Calculated properties

According to HSE, Sr incorporated on the La sublattice adjacent to Sr incorporated on the La sublattice in rhombohedral perovskite LAO (remark: the host may rearrange around Sr_La–Sr_La(+2)) has a binding energy (positive if they attract) (Fermi level at the valence band's top) of 0.20 eV.